First-principles data

- SnAuTcTh₂Te [R3m]: r2SCAN atomic volume 26.5 A^3/atom
- Heusler GaVNi₂: r2SCAN calculated density 8.36 g cm⁻³, E_compound − E_competing phases 15 meV atom⁻¹, cohesive energy 4.51 eV per atom, N(EF) 0.71 per eV per atom
- HfWO5 [P-1]: PET-MAD, harmonic, on a structure that the potential relaxed and DFT didn't lowest zone-center optical phonon frequency (MLIP, imaginary shown as negative) 21 cm-1, ML-potential frequency of the top Gamma-point phonon excluding the LO shift 1018 cm-1, minimum phonon frequency over cell-doubling q-points with a machine-learned interatomic potential (negative values denote imaginary frequencies) 10 cm-1, MLIP minimum phonon frequency ω_min (negative if imaginary, otherwise 0) 0 cm-1, highest phonon wavenumber calculated with a machine-learning force field 1034 cm-1, mean phonon frequency ⟨ω⟩ (MLIP) 374 cm-1
- SmFeCo3B [P6/mmm]: r2SCAN (remark: 4f moments left out) highest magnetic moment on any atom 2.95 μ_B, saturation magnetization 0.00 T, Fermi-level spin polarization magnitude 0.00 %, ferromagnetic stabilization energy relative to the lowest competing magnetic order -6 meV per magnetic atom
- VAu [I41/amd]: r2SCAN magnetization M 0.00 μB/atom
- CuLaO₂ [P4/mmm]: r2SCAN formation energy -2.28 eV per atom
- FeMn₂MoSm₂Ge₄ [P4̄m2]: r2SCAN shear modulus 64 GPa, Young's modulus E 158 GPa
- ordered Sr₀.₅Ca₀.₅AuAs [Pnnm]: r2SCAN+rVV10 bulk modulus B0 69 GPa
- PtBe2B2 [Aea2]: HSE06 theoretical VBM–CBM gap 1.67 eV
- LaCoNi4 [Cmmm], (131) surface: r2SCAN surface energy σ 1.76 J/m^2
- Pd₂NbYSe₅ [P3]: r2SCAN+rVV10 formation energy -1.00 eV per atom
- Mn₂VTi [Fm3̄m], double counting: fixed, bands: pbesol, kelvin: 600: PBEsol+DMFT at 600 K with a fixed double counting DMFT magnetic-ion character of the band-edge states (lesser of the two edge values, 0 if there is no gap or a broad band defines it) 0.00 %, average long-lived magnetic moment of the Mn atoms from DMFT 0.28 μ_B
- VSeF₂ [Pmmn]: r2SCAN+U+rVV10 magnetization M 0.00 μB/atom
- Al₄BeRh₅ [P4/mmm], (103) face: r2SCAN surface energy σ 2.41 J/m^2
- Y2Cu3O6 [P6/mmm]: r2SCAN+U shear modulus 29 GPa, Young's modulus E 78 GPa
- LiBePO4 [R3]: r2SCAN formation energy -2.70 eV per atom
- FeCuSe₂ [I4̄2d], (100) face: r2SCAN ionisation energy 5.85 eV
- W₂Fe₂O₉ [Cmc2₁]: r2SCAN+U bulk modulus B0 38 GPa
- Tm4FeSbO10 [Pm]: r2SCAN+U bulk modulus B0 174 GPa
- AlMn₃YGe [P6̄m2]: r2SCAN atomic volume 17.7 A^3/atom
- ordered InAs₀.₇₅P₀.₂₅ [P4̄3m]: r2SCAN+rVV10 bulk modulus B0 63 GPa
- V₆ScO₈ [I4̄2m]: r2SCAN shear modulus 86 GPa, Young's modulus E 220 GPa
- RbCsTe [P6̄2m]: PBEsol theoretical VBM–CBM gap 1.59 eV
- Hf₄S₅ [Pmn2₁]: r2SCAN+rVV10 formation energy -1.72 eV per atom